Crystal & Case & Theory & Remark & Result \\
\hline
aqueous cleavage of the B-O bond of B(OH)2-OSi(OH)3 (a cluster model of borosilicate glass) by water (helped by acetic acid) & plus 3 explicit H2O, etchant conc. 1 M, proceeding associatively & ωB97M-V/C-PCM//B3LYP-D4 & this method missed its lab check; in ωB97M-V/SMD it lies below a neighboring minimum, so is no barrier from that side & Gibbs energy of the second transition state relative to the separated reactants (2 H transfers, 25 °C) 43.2 kJ/mol \\
peracetic acid oxidation of the Ge–Ge bond of the Ge model cluster GeH(GeH$_{3}$)(OH)–GeH$_{3}$ in water & 3 additional explicit water molecules, 1 M etchant, stepwise oxidation & ωB97M-V/SMD//B3LYP-D4 & this method missed its lab check; in ωB97M-V/SMD it lies below a neighboring minimum, so is no barrier from that side & Gibbs energy of the second transition state relative to the separated reactants (2 H transfers, 25 °C) 78.0 kJ/mol \\
Si–F bond breaking by NH$_{3}$-assisted water attack on the Si(OSiH$_{3}$)$_{3}$–F cluster model of fluorinated SiO$_{2}$ in aqueous media & plus 3 explicit H2O, etchant conc. 1 M, proceeding associatively & ωB97M-V/C-PCM//B3LYP-D4 & this method missed its lab check; in ωB97M-V/SMD it lies below a neighboring minimum, so is no barrier from that side & Gibbs energy of the second transition state relative to the separated reactants (H transfer, 25 °C) 34.7 kJ/mol \\
hydrolysis of the Ge-Ge bond in GeH(GeH$_{3}$)$_{2}$-GeH$_{3}$ (a cluster model of germanium) in aqueous solution & model with 3 extra explicit waters, reacting directly in pure water without forming an adduct & LC-ωPBE-D3(BJ)/SMD//B3LYP-D4 & this method missed its lab check; in ωB97M-V/SMD it lies below a neighboring minimum, so is no barrier from that side & Gibbs energy of the second transition state relative to the separated reactants (H transfer, 25 °C) 169.8 kJ/mol; Gibbs energy of the third transition state relative to the separated reactants (H transfer, 25 °C) 161.0 kJ/mol \\
cleavage of the Si-Cl bond in SiH$_{3}$-Cl by aqueous F⁻ & plus 3 explicit H2O, etchant conc. 1 M, proceeding associatively & DLPNO-CCSD(T)/CBS//B3LYP-D4 plus ωB97M-V/SMD solvation & this method missed its lab check; no saddle was found, so a constrained structure stands in for it & Gibbs energy of the second transition state relative to the separated reactants (Si-Cl breaks, 25 °C) -15.2 kJ/mol \\
breaking of the Si-Ge bond in a cluster model of SiGe, SiH$_{2}$(OH)-GeH$_{3}$, on reaction with OH⁻ in the aqueous phase & plus 3 explicit H2O, etchant conc. 1 M, proceeding associatively & DLPNO-CCSD(T)/CBS//B3LYP-D4 plus ωB97M-V/SMD solvation & this method missed its lab check; in ωB97M-V/SMD it lies below a neighboring minimum, so is no barrier from that side & Gibbs energy of the second transition state relative to the separated reactants (Si-Ge breaks, 25 °C) -1.0 kJ/mol \\
cleavage of the Ge–H bond in the SiGe cluster model Ge(SiH$_{3}$)(OH)$_{2}$-H by aqueous F⁻ & plus 3 explicit H2O, etchant conc. 1 M, proceeding associatively & PBE0-D3(BJ)/SMD//B3LYP-D4 & this method missed its lab check; no saddle was found, so a constrained structure stands in for it; in ωB97M-V/SMD it lies below a neighboring minimum, so is no barrier from that side & Gibbs energy of the second transition state relative to the separated reactants (Ge-H breaks, 25 °C) 119.8 kJ/mol \\
acid attack by aqueous H$_{3}$O⁺ that hydrolyzes the Si-O bond of the Si oxynitride model cluster Si(NH$_{2}$)$_{2}$(OH)-OSiH$_{3}$ & plus 3 explicit H2O, etchant conc. 1 M, proceeding associatively & LC-ωPBE-D3(BJ)/SMD//B3LYP-D4 & this method missed its lab check; in ωB97M-V/SMD it lies below a neighboring minimum, so is no barrier from that side & Gibbs energy of the second transition state relative to the separated reactants (H transfer, 25 °C) -12.0 kJ/mol \\
the aqueous cleavage of the Si-Cl bond of SiH(SiH3)2-Cl (a cluster model of silicon after a halogen's etch) by F⁻ & 3 further explicit waters, etchant at 1 mol/L, associative path & r²SCAN-D4/SMD//B3LYP-D4 & this method missed its lab check; no saddle was found, so a constrained structure stands in for it & Gibbs energy of the second transition state relative to the separated reactants (Si-Cl breaks, 25 °C) 3.9 kJ/mol \\
aqueous cleavage of the Si-F bond of Si(OH)3-F by water (helped by NH4⁺) & plus 3 explicit H2O, etchant conc. 1 M, proceeding associatively & LC-ωPBE-D3(BJ)/SMD//B3LYP-D4 & this method missed its lab check; in ωB97M-V/SMD it lies below a neighboring minimum, so is no barrier from that side & Gibbs energy of the second transition state relative to the separated reactants (H transfer, 25 °C) 44.7 kJ/mol \\
Si–F bond breaking by H$_{3}$PO$_{4}$-assisted water attack on the Si(OSiH$_{3}$)$_{3}$–F cluster model of fluorinated SiO$_{2}$ in aqueous media & plus 3 explicit H2O, etchant conc. 1 M, proceeding associatively & LC-ωPBE-D3(BJ)/SMD//B3LYP-D4 & this method missed its lab check; in ωB97M-V/SMD it lies below a neighboring minimum, so is no barrier from that side & Gibbs energy of the second transition state relative to the separated reactants (H transfer, 25 °C) 50.0 kJ/mol \\
hydrolysis of the Si-Si bond in SiH$_{2}$F-SiH$_{3}$ (a cluster model of silicon) in aqueous solution & model with 3 extra explicit waters, reacting associatively in pure water & r²SCAN-D4/SMD//B3LYP-D4 & this method missed its lab check; the vibrations don't confirm a saddle & Gibbs energy of the second transition state relative to the separated reactants (Si-Si breaks, 25 °C) 84.0 kJ/mol \\
aqueous cleavage of the Ti-N bond of Ti(NH2)3-NHTi(NH2)3 (a cluster model of a nitrogen-rich nitride of Ti) by H3PO4 & 3 additional explicit water molecules, 1 M etchant, pathway in which the metal first binds the incoming group & ωB97M-V/SMD//B3LYP-D4 & this method missed its lab check; no saddle was found, so a constrained structure stands in for it; includes the metal's uptake of water; the metal may hold too few waters; forms with a further bridge, which can be much lower, were left out & Gibbs energy of the second transition state relative to the separated reactants (Ti-N breaks, 25 °C) -392.7 kJ/mol \\
the aqueous cleavage of the Si-N bond of Si(OH)F2-NHSiH3 (a cluster model of silicon nitride) by HF with H3O⁺ & 3 further explicit waters, etchant at 1 mol/L, its parts already together, associative path & PBE0-D3(BJ)/SMD//B3LYP-D4 & this method missed its lab check; in ωB97M-V/SMD it lies below a neighboring minimum, so is no barrier from that side & Gibbs energy of the second transition state relative to the separated reactants (2 H transfers, 25 °C) 18.1 kJ/mol \\
the aqueous cleavage of the Si-Ge bond of SiH3-GeH3 (a cluster model of SiGe) by F⁻ & 3 further explicit waters, etchant at 1 mol/L, associative path & r²SCAN-D4/SMD//B3LYP-D4 & this method missed its lab check; no saddle was found, so a constrained structure stands in for it; in ωB97M-V/SMD it lies below a neighboring minimum, so is no barrier from that side & Gibbs energy of the second transition state relative to the separated reactants (Si-Ge breaks, 25 °C) 62.0 kJ/mol \\
reaction of the F⁻ anion with the silicon nitride model compound Si(NHSiH$_{3}$)$_{2}$(OH)-NHSiH$_{3}$ to break the Si–N bond under aqueous conditions & plus 3 explicit H2O, etchant conc. 1 M, proceeding associatively & LC-ωPBE-D3(BJ)/SMD//B3LYP-D4 & this method missed its lab check; in ωB97M-V/SMD it lies below a neighboring minimum, so is no barrier from that side & Gibbs energy of the second transition state relative to the separated reactants (H transfer, 25 °C) 68.3 kJ/mol; Gibbs energy of the third transition state relative to the separated reactants (Si-N breaks and H transfer, 25 °C) 74.4 kJ/mol \\